Computed values

| compound | symmetry | system | experiment | theory | remark | result |
|---|---|---|---|---|---|---|
| Sc2PBi | P6_3/mmc | - | - | HISS | - | electronic density of states near the Fermi level (within about 0.2 eV) 0.184 states/eV per atom; GH 52.83 GPa; aggregate Young's modulus Y (VRH) 131.2 GPa; C11 136.9 GPa; C12 46.76 GPa; C13 61.71 GPa |
| AgAu2Al | P63/mmc | - | - | HSE06 | - | electronic density of states near the Fermi level (within about 0.2 eV) 0.282 states/eV per atom; GH 36.62 GPa; aggregate Young's modulus Y (VRH) 99.21 GPa; C11 162.8 GPa; C12 100.3 GPa; C13 73.20 GPa |
| HfNbFe | Imma | - | - | PBEsol+SOC | - | electronic density of states near the Fermi level (within about 0.2 eV) 0.849 states/eV per atom |
| SnGe5C2 | R3m | - | - | GFN1-xTB (tight binding) | - | electronic density of states near the Fermi level (within about 0.2 eV) 0.120 states/eV per atom; GH 28.88 GPa; aggregate Young's modulus Y (VRH) 75.26 GPa; C11 101.2 GPa; C12 46.66 GPa; C13 34.97 GPa |
| Sc2SiTe | R-3m | (10-10)-plane biaxial strain: -1% | - | r2SCAN | - | electronic density of states near the Fermi level (within about 0.2 eV) 0.158 states/eV per atom; mean Fermi velocity ⟨vF⟩ 5.797 10⁵ m/s; strain energy per atom 2.003 meV/atom; average in-plane stress (tensile positive) -1.374 GPa |
| ZnRh2 | Fd-3m | with the lattice vectors of MgRh2 | - | WC | doubtful | electronic density of states near the Fermi level (within about 0.2 eV) 1.223 states/eV per atom |
| Ag | Fm-3m | +1.6% uniaxial strain along [111], other dimensions held | unstrained Ag (Fm-3m): plasma energy = 9.2 eV (optical constants), plasma energy = 9.2 eV (Drude plasma energy), plasma energy = 9.2 eV (Drude fit with constant interband permittivity) | PBEsol | - | electronic density of states near the Fermi level (within about 0.2 eV) 0.265 states/eV per atom; mean Fermi velocity ⟨vF⟩ 14.12 10⁵ m/s; direction-averaged Drude plasma frequency 9.125 eV; intraband plasma energy for polarisation parallel to the basal plane 9.141 eV; Drude plasma energy ħω_p along the c axis 9.094 eV; product of resistivity and electron mean free path, averaged over directions 8.463 10⁻¹⁶ Ω m² |
| Mg2CoSn | P6_3/mmc | +2% strain applied along the [11-20] axis | - | HSE06 | - | electronic density of states near the Fermi level (within about 0.2 eV) 0.406 states/eV per atom; strain energy per atom 2.321 meV/atom; stress along the uniaxial loading direction (positive for tension) 2.199 GPa |
| ZrNi6Al | P4/mmm | - | - | PBEsol | - | electronic density of states near the Fermi level (within about 0.2 eV) 0.751 states/eV per atom; GH 88.96 GPa; aggregate Young's modulus Y (VRH) 232.1 GPa; C11 279.7 GPa; C12 148.9 GPa; C13 165.7 GPa |
| NiRh2 | Immm | with the lattice vectors of IrRh2 | - | PBEsol | - | electronic density of states near the Fermi level (within about 0.2 eV) 1.978 states/eV per atom; mean Fermi velocity ⟨vF⟩ 2.402 10⁵ m/s; spin polarisation in the vicinity of the Fermi level 2.32 %; highest spin moment of any atom 0.276 μ_B; direction-averaged Drude plasma frequency 5.576 eV; product of resistivity and electron mean free path, averaged over directions 4.986 10⁻¹⁶ Ω m² |
| orthorhombic platinum monogermanide | - | (100)-plane biaxial strain: +0.75% | - | r2SCAN+SOC | - | electronic density of states near the Fermi level (within about 0.2 eV) 0.258 states/eV per atom; strain energy per atom 1.213 meV/atom; average in-plane stress (tensile positive) 1.534 GPa |
| LaAuSn | P6_3mc | biaxially strained by +2% in the (0001) plane, cell otherwise fixed | - | r2SCAN | doubtful: the average over energy may be far from the value at the Fermi level itself, and can even change the other way | electronic density of states near the Fermi level (within about 0.2 eV) 0.228 states/eV per atom |